First-principles data

1. SmAuPb(0001) surface (P6$_3$/mmc): r²SCAN (remark: perhaps lowered by a distortion) surface energy σ 0.72 J/m2
2. Ba$_7$HfTa$_8$O$_{16}$N$_8$(001) surface (Pmm2): r²SCAN surface energy σ 0.91 J/m2
3. Ca13Au7 (R-3), (02-21) surface: r²SCAN surface energy σ 0.58 J/m2
4. PbMg7Zn16S24 (Pm), (11-1) surface: r²SCAN surface energy σ 0.45 J/m2
5. BaNiTeO6 (P312), (2-1-12) surface, no spin: r²SCAN (remark: may be polar) surface energy σ 0.93 J/m2
6. AgZn$_2$AlO$_4$(102) surface (I$\bar{4}$2m): r²SCAN surface energy σ 1.24 J/m2
7. YGe$_3$(111) surface (Cmcm): r²SCAN surface energy σ 0.98 J/m2
8. YCu$_4$Si$_3$(103) surface (P4/mmm): r²SCAN surface energy σ 1.46 J/m2
9. Zr$_2$NiAs$_2$(10$\bar{1}$4) surface (P6$_3$/mmc), no spin: r²SCAN surface energy σ 1.39 J/m2
10. YMgPd(11$\bar{2}$0) surface (P$\bar{6}$2m): r²SCAN surface energy σ 1.08 J/m2
11. La4Pd3Bi8 (P-4m2), (113) surface: r²SCAN+rVV10 surface energy σ 0.92 J/m2
12. Bi$_3$MnNb$_{12}$O$_{36}$(001) surface (P1): r²SCAN (remark: may be polar) surface energy σ 0.94 J/m2
13. Cu$_6$TaNbS$_8$(111) surface (P$\bar{4}$m2): r²SCAN surface energy σ 0.65 J/m2
14. Lu2WO6 (P2/c), (001) surface: r²SCAN surface energy σ 1.24 J/m2
15. Mg3MoN4 (Pmn21), (010) surface: r²SCAN+rVV10 surface energy σ 1.37 J/m2
16. KEr2CuSe4 (Cmcm), (130) surface: r²SCAN surface energy σ 0.45 J/m2
17. YPtSb (F-43m), (100) surface: r²SCAN+rVV10 surface energy σ 1.41 J/m2
18. HoSc2Fe9 (R-3m), (01-18) surface: r²SCAN surface energy σ 2.00 J/m2
19. SnH$_4$(100) surface (C2/c): r²SCAN+rVV10 surface energy σ 0.08 J/m2
20. SiC6As2H18Cl4 (P21/c), (11-1) surface: r²SCAN+rVV10 surface energy σ 0.13 J/m2
21. ordered Ga$_{0.25}$Al$_{0.75}$N(010) surface (Pm): r²SCAN surface energy σ 2.37 J/m2
22. Sr$_3$Ta$_6$Si$_4$O$_{26}$(0001) surface (P$\bar{6}$2m): r²SCAN surface energy σ 0.91 J/m2
23. AgMg2InTe4 (I-42m), (102) surface: r²SCAN surface energy σ 0.35 J/m2
24. Ta$_2$Mo$_3$(105) surface (I4/mmm): r²SCAN+rVV10 surface energy σ 3.32 J/m2